Simulation summary

| formula | space group | case | functional | remark | result |
|---|---|---|---|---|---|
| ordered In0.125Al0.875N | Cm | P_N center, ordered alloy, lattice site 2a, coordination shell Al ×4 at avg. 1.94 Å, Δμ(P) = -1.29 eV, Δμ(N) = -0.2 eV w.r.t. the pure elements | r²SCAN with HSE06 band edges | not checked against measurements | E_f(q = +2, EF = E_VBM) 2.85 eV; E_f(q = +1, EF = E_VBM) 3.22 eV; E_f(q = 0, EF = E_VBM) 4.21 eV; defect formation energy at mid-gap 4.21 eV |
| a-InGaZnO (In:Ga:Zn = 5:1:3) | - | In atom (neighbours O at 2.11, 2.20, 2.22, 2.25 and 2.32 Å; H at 1.89 Å; nearest metal In at 3.12 Å; 1.89 Å from the defect) at an O vacancy holding two H (charge +2; as one H on metal and a hydroxyl; the missing O was bonded to 3 In and 1 Zn; nearest metals In at 2.0 Å, In at 2.5 Å, In at 2.6 Å, Zn at 2.6 Å and In at 3.6 Å) | HSE06 ΔSCF on r²SCAN geometries | not checked against measurements; a learned potential made the glass; without the cell's charged background, about 0.2 eV higher per unit of positive charge | XPS chemical shift ΔEb of the In 3d level relative to its mean in the defect-free film -0.02 eV |
| the reaction CHOH* → HCO* + H* on Si-terminated NiSi2(111) | - | - | harmonic transition-state theory on optB88-vdW//rev-vdW-DF2 | the same calculation in rev-vdW-DF2 missed its lab check on barriers | log10(k1/s⁻¹), forward step, T = 200 °C 10.4; log10(k1/s⁻¹), forward step, T = 300 °C 10.9; log10(k1/s⁻¹), forward step, T = 400 °C 11.2; log10 of the reverse rate constant in s⁻¹ at 300 °C, per site at unit coverages 5.5 |
| ion-pair production in the gas phase (e + AsH2(OH) → AsH2⁺ + OH⁻ + e) | - | - | r²SCAN-D4//ωB97X-D3(BJ) | not checked against measurements | 0 K thermochemical limit for the reaction 11.18 eV |